Simulation summary

[MACE-MPA-0 (machine-learned potential)] PbSi5 (space group P3m1): E_form = 0.2 eV atom⁻¹
[r2SCAN meta-GGA] Au2CdLiPt4 (space group Pmmm) (remark: doubtful: it includes the strain energy of another functional's geometry): E_form = -0.2 eV atom⁻¹